First-principles data

1. monoclinic ZrO2, substitutional antimony on the zirconium site (Sb_{Zr}), net spin 0 μB at charge +1 and 1 μB at charge 0: r²SCAN (remark: one charge is never the lowest (negative U); the host also self-traps holes; such values missed their lab check) emission linewidth at 0 K for hole capture by the 0 charge state 0.56 eV
2. diamond cubic Si (Fd-3m), substitutional gold atom complexed with a substitutional gallium atom (Au_{Si}–Ga_{Si}), net spin 2 μB at charge 0 and 1 μB at charge -1: DD-r2SCAN (remark: the spin is unsure; such values missed their lab check) 0 K emission peak width (FWHM) for capture of a CBM electron by the 0 charge state 0.10 eV, emission linewidth at 0 K for hole capture by the -1 charge state 0.11 eV
3. InGaZnO4 (P2/m), substitutional silicon on the gallium site complexed with a vacant indium site (Si_{Ga}–Va_{In}), with its cations ordered, on the In site with 6 O neighbours at a mean 2.19 Å, net spin 2 μB at charge 0 and 1 μB at charge -1: HISS (remark: one charge is never the lowest (negative U); the same atoms are lower as another defect; such values missed their lab check) 0 K emission peak width (FWHM) for capture of a CBM electron by the 0 charge state 0.53 eV
4. ordered Hf0.5Zr0.5O2 (Pc), substitutional sulfur on the oxygen site (S_{O}), on the O site with 2 Hf + 1 Zr neighbours at a mean 2.11 Å, net spin 0 μB at charge +4 and 1 μB at charge +3, in a metastable form at charge +4: DD-r2SCAN (remark: it has rearranged away from the named sites; one charge is never the lowest (negative U); such values missed their lab check) 0 K emission peak width (FWHM) for capture of a CBM electron by the +4 charge state 0.57 eV
5. beta-Si3N4 (P63/m), Si on N's site next to interstitial H, on the N site with 3 Si neighbours at a mean 1.74 Å, net spin 0 μB at charge +2 and 1 μB at charge +1, in a metastable form at charge +2: HISS (remark: one charge is never the lowest (negative U); the pair isn't bound at some charges; such values missed their lab check) 0 K emission peak width (FWHM) for capture of a CBM electron by the +2 charge state 0.68 eV
6. 4H-SiC, substitutional arsenic on the silicon site complexed with a vacant silicon site (As_{Si}–Va_{Si}), on the quasi-cubic site of Si and the quasi-cubic site of Si, net spin 2 μB at charge -1 and 1 μB at charge -2: DD-r2SCAN (remark: the spin is unsure; such values missed their lab check) 0 K emission peak width (FWHM) for capture of a CBM electron by the -1 charge state 0.39 eV, emission linewidth at 0 K for hole capture by the -2 charge state 0.38 eV
7. α-quartz GeO2 (P3121), Mg on Ge's site, net spin 1 μB at charge +1 and 0 μB at charge 0: DD-r2SCAN (remark: it has rearranged away from the named sites; the same atoms are lower as another defect; such values missed their lab check) 0 K emission peak width (FWHM) for capture of a CBM electron by the +1 charge state 0.62 eV, emission linewidth at 0 K for hole capture by the 0 charge state 0.60 eV
8. C (Fd-3m), boron–vacancy pair (B_{C}–Va_{C}), net spin 1 μB at charge -2 and 0 μB at charge -3: DD-r2SCAN (remark: the pair isn't bound at some charges; an unsure charge correction; such values missed their lab check) emission linewidth at 0 K for hole capture by the -3 charge state 0.28 eV
9. cubic Y2O3, substitutional bismuth on the yttrium site (Bi_{Y}), on the Y site with 6 O neighbours at a mean 2.28 Å, net spin 1 μB at charge +1 and 0 μB at charge 0: r²SCAN (remark: one charge is never the lowest (negative U); such values missed their lab check) 0 K emission peak width (FWHM) for capture of a CBM electron by the +1 charge state 0.58 eV
10. diamond-cubic Ge (Fd-3m), vacancy of Ge next to a vacancy of Ge, net spin 2 μB at charge -2 and 1 μB at charge -3: DD-r2SCAN (remark: the spin is unsure; a lower electronic state was found; less sure for a partly filled level; such values missed their lab check) 0 K emission peak width (FWHM) for capture of a CBM electron by the -2 charge state 0.05 eV, emission linewidth at 0 K for hole capture by the -3 charge state 0.04 eV
11. α-Al2O3 (R-3c), substitutional arsenic on the aluminum site (As_{Al}), net spin 0 μB at charge +2 and 1 μB at charge +1: DD-r2SCAN (remark: one charge is never the lowest (negative U); such values missed their lab check) 0 K emission peak width (FWHM) for capture of a CBM electron by the +2 charge state 1.00 eV, emission linewidth at 0 K for hole capture by the +1 charge state 0.90 eV
12. monoclinic HfO2 (P21/c), Sc on Hf's site next to a vacancy of O, on the O site with 3 Hf neighbours at a mean 2.08 Å, net spin 0 μB at charge +1 and 1 μB at charge 0, in a metastable form at charge 0: HISS (remark: the host also self-traps holes; such values missed their lab check) emission linewidth at 0 K for hole capture by the 0 charge state 0.55 eV
13. zinc blende GaAs, substitutional tin on the gallium site complexed with a vacant arsenic site (Sn_{Ga}–Va_{As}), net spin 0 μB at charge +2 and 1 μB at charge +1: DD-r2SCAN (remark: one charge is never the lowest (negative U); such values missed their lab check) emission linewidth at 0 K for hole capture by the +1 charge state 0.12 eV